1. an isolated pair of neutral S and Ar atoms, lowest electronic state found, spin-unrestricted: scalar-relativistic r2SCAN expectation value of S² (0.45 Å apart) 0.00, expectation value of S² (0.5 Å apart) 0.00, expectation value of S² (0.6 Å apart) 0.00, expectation value of S² (0.7 Å apart) 6.01, expectation value of S² (0.8 Å apart) 6.01, expectation value of S² (0.9 Å apart) 0.00